DFT (LDA) gives the (100) surface of Zn2In3 (space group P4/mbm) (10.8 Å film) (remark: doubtful) a DOS within ~0.2 eV of E_F of 0.414 states/eV per atom.

DFT-PBEsol predicts that an Al4 Fe5 Si1(110) slab (space group P4/mmm) (8.0 Å film) has a DOS within ~0.2 eV of E_F of 0.949 states/eV per atom, a spin polarization near E_F of -51.93 % and a largest atomic spin magnetic moment of 1.965 μB.

r²SCAN+rVV10 predicts that Ni1 Si1 Th1 (space group I41md) has a DOS within ~0.2 eV of E_F of 0.774 states/eV per atom.

DFT-r2SCAN predicts that the (10-10) surface of NbWMn4 (space group P-3m1) (12.2 Å film) (remark: doubtful: the cells may be in different spin or electronic states, so their differences needn't come from the stated change) has a DOS within ~0.2 eV of E_F of 1.356 states/eV per atom.

DFT-r2SCAN predicts that a film with its surfaces parallel to the (0001) planes of Co2 Y3 (about 12 Å thick, with La for the outermost Y) has a DOS within ~0.2 eV of E_F of 0.549 states/eV per atom.

DFT-r2SCAN gives Ba2 Co1 N2 (space group C2/m) a DOS within ~0.2 eV of E_F of 0.389 states/eV per atom, a spin polarization near E_F of -44.47 % and a largest atomic spin magnetic moment of 1.037 μB.

DFT-r2SCAN predicts that an In1 Pd1 Sr1(001) slab (space group Pnma) (8.5 Å film) has a DOS within ~0.2 eV of E_F of 0.644 states/eV per atom.

DFT (LDA) predicts that Mg1 P1 Sn1 (space group P4/nmm) has a DOS within ~0.2 eV of E_F of 0.246 states/eV per atom.

DFT (LDA) predicts that an Al2 Ni1(100) slab (space group C2/m) (6.4 Å film) (remark: doubtful) has a DOS within ~0.2 eV of E_F of 0.478 states/eV per atom.

HSEsol+SOC predicts that an Au2 Sn3(10-11) slab (space group R-3c) (5.9 Å film) has a DOS within ~0.2 eV of E_F of 0.389 states/eV per atom.

DFT-PBEsol predicts that the (101) surface of Zr5Al3 (space group I4/mcm) (9.6 Å film) has a DOS within ~0.2 eV of E_F of 1.197 states/eV per atom.

DFT (LDA) predicts that MgZr5Zn4 (space group P4/mmm) has a DOS within ~0.2 eV of E_F of 0.421 states/eV per atom.

DFT-PBEsol gives a half-Heusler ScPtSn(110) slab (6.7 Å film) a DOS within ~0.2 eV of E_F of 0.925 states/eV per atom.

optB88-vdW predicts that a two-dimensional (2D) nanosheet of Br6 Mg1 Sc2 (space group C2/m) (2 layers) has a DOS within ~0.2 eV of E_F of 0.658 states/eV per atom.

DFT-HSE06 gives a film with its surfaces parallel to the (010) planes of Cu1 Ge2 Mg2 Ni1 (about 12 Å thick ({001} on the underlying tetragonal axes), with In for the outermost Mg) (remark: doubtful) a DOS within ~0.2 eV of E_F of 0.449 states/eV per atom.

DFT-PBEsol gives a film with its surfaces parallel to the (110) planes of Al2 Ca4 N1 (about 8 Å thick (on the ordered crystal's own axes), with Sr for the outermost Ca) a DOS within ~0.2 eV of E_F of 0.482 states/eV per atom.

MS1 gives Ir1 Te5 (space group C2/m) a DOS within ~0.2 eV of E_F of 0.480 states/eV per atom.

DFT-HSE06 predicts that Ag1 Co2 Cu1 (space group R-3m) has a DOS within ~0.2 eV of E_F of 0.419 states/eV per atom, a spin polarization near E_F of -49.54 % and a largest atomic spin magnetic moment of 2.146 μB.

HISS predicts that a Co8 Ga1(001) slab (space group I4/mmm) (5.2 Å film) has a DOS within ~0.2 eV of E_F of 0.154 states/eV per atom, a spin polarization near E_F of 17.01 % and a largest atomic spin magnetic moment of 2.147 μB.

SOGGA predicts that a Nb1 Ti1(110) slab (space group P4/mmm) (9.7 Å film) has a DOS within ~0.2 eV of E_F of 1.625 states/eV per atom.

DFT-HSE06 predicts that Cu1 Pt2 (space group Cmcm) has a DOS within ~0.2 eV of E_F of 0.420 states/eV per atom.

DFT-r2SCAN predicts that the (100) surface of AgAl3 (space group P4/nmm) (10.1 Å film) has a DOS within ~0.2 eV of E_F of 0.379 states/eV per atom.

DFT-PBEsol predicts that CuGaSn (space group R-3m) has a DOS within ~0.2 eV of E_F of 0.368 states/eV per atom.

DFT-HSE06 predicts that an Au1 Ir1 Sn4(101) slab (space group P4/mmm) (15.0 Å film) has a DOS within ~0.2 eV of E_F of 0.330 states/eV per atom.